- Rb₂Cd₂F₄BrCl (I4mm): PBEsol transverse elastic wave velocity in the polycrystal 1.479 km/s, θD from elastic constants 173.7 K
- Y₄Hf₃ZrSb₄ (C2/m): optB88-vdW (remark: doubtful: it includes the strain energy of another functional's geometry) formation energy -0.7 eV per atom
- LaHfNi (P4/nmm): LDA DOS near EF (about ±0.2 eV) 0.899 states/eV per atom
- RhNiCu (P3m1): MACE-MPA-0 (machine-learned potential) (remark: without LO-TO splitting) ω_max(Γ) 236 1/cm
- Mg₂Zn₃SSe₄ (R3m), -0.8% biaxial strain in the (10-10) plane: HSE06 lattice constant c 49.61 Å, D_calc 4.188 g cm⁻³, mean nearest-neighbour distance 2.451 Å, shortest Zn nearest-neighbour distance 2.340 Å, longest center-to-vertex distance in the Zn coordination polyhedron 2.481 Å, perpendicular strain ε⊥ along the (101̄0) normal 0.700 %
- InGa₂N₃ (P3m1), -1.2% biaxial strain in the (0001) plane: SevenNet-l3i5 (machine-learned potential) energy relative to the unstrained structure 3.894 meV per atom, mean in-plane stress σ∥ (positive = tensile) -4.012 GPa
- MgSc₃O (Pm3̄m), +1.5% shear strain between [110] and [001]: HSE06 calculated bandgap 0.0 eV
- NaEuS2 (R-3m): r2SCAN+SOC magnetization M 1.5 μB/atom